Computed values

tetragonal intermetallic Mn2PbAl [P4/mmm] / DFT (LDA) (remark: doubtful: the cells may differ in a second way, such as a distortion that only some of them made, so their differences needn't come from the stated change) / net moment: 1.58 μB/atom
orthorhombic intermetallic FeCo3Pd3 [Imm2], pressurized to 4 GPa / v2-sregTM / net moment: 1.30 μB/atom
rhombohedral lithium gallium manganese oxide LiGaMn2O6 [R3], (0001)-layered antiferromagnetic order / r2SCAN0 / net moment: 0.00 μB/atom
monoclinic intermetallic W4CoAl3 [Cm] / DFT-HSE06 / net moment: 0.27 μB/atom
cubic intermetallic TaCo [Pm-3m] / PBEsol+SOC (remark: not the ground state) / net moment: 0.84 μB/atom
trigonal BaO6RhSe [P312], in the BaRhTeO6 lattice / DFT-r2SCAN / net moment: 0.11 μB/atom
tetragonal magnesium ruthenium cobalt carbide MgRuCo2C [P4/mmm] / DFT-r2SCAN / net moment: 0.41 μB/atom
orthorhombic intermetallic Fe5Al3 [Cmmm], under uniaxial strain of +1.5% in the [001] direction, other dimensions fixed / DFT-r2SCAN (remark: doubtful: it relaxed to a cell whose proportions differ from the given one's by over 8%) / net moment: 1.53 μB/atom